Computed values

According to rev-vdW-DF2, EtCpH adsorbed on Al/Ru-terminated RuAl(110) (EtCpH: 1-ethylcyclopentadiene) has an adsorption zero-point energy difference, adsorbed minus free state of -0.01 eV, a net atoms-in-molecules (AIM) charge of the adsorbate of -0.56 e, a work-function difference between the surface with and without the adsorbate, one adsorbate per 1.01 nm² of -0.81 eV and a highest harmonic vibrational frequency of the adsorbate of 3066 1/cm.
At the rev-vdW-DF2 level, CH3CH(CH3)NCHCH3 adsorbed on η2-CuAl(001) terminated by Al and Cu (axes b < c < a) shows an adsorption zero-point energy difference, adsorbed minus free state of 0.03 eV, a net atoms-in-molecules (AIM) charge of the adsorbate of -1.53 e, a work-function difference between the surface with and without the adsorbate, one adsorbate per 1.23 nm² of -0.34 eV and a highest harmonic vibrational frequency of the adsorbate of 3034 1/cm.